Calculated properties

When an unsupported (101) nanosheet comprising 5 cationic layers of t-Hf0.5Zr0.5O2 (P42/nmc) (indexed on a 3.6 × 3.6 × 5.2 Å cell, Hf and Zr in alternate planes, with 1 × (3 O replaced by 2 N) on each face per 45 Å² cell) is calculated with r²SCAN on r²SCAN+rVV10 geometries (remark: not checked against measurements), the relative energy of the parent bulk polymorph, referenced to bulk monoclinic P21/c is 114.1 meV per cation.

When a free-standing (101) slab of polar orthorhombic (Pca21) HfO2 with 6 cation layers (bulk P ∥ c, clean slab) is calculated with PBEsol on r²SCAN+rVV10 geometries (remark: not checked against measurements), the relative energy of the parent bulk polymorph, referenced to bulk monoclinic P21/c is 60.0 meV per cation.

When an unsupported (101) nanosheet comprising 8 cationic layers of t-ZrO2 (P42/nmc) (orientation given for a 3.6 × 3.6 × 5.2 Å bulk cell, top and bottom each with 4 × (O exchanged for 2 F) per 45 Å²) is calculated with r²SCAN on r²SCAN+rVV10 geometries (remark: not checked against measurements), the relative energy of the parent bulk polymorph, referenced to bulk monoclinic P21/c is 79.8 meV per cation.